CuAl₂, film, in (101) orientation,, about 8 Å thick, with Ru for the outermost Cu
functional: PBE
calculated bandgap energy: 0.00 eV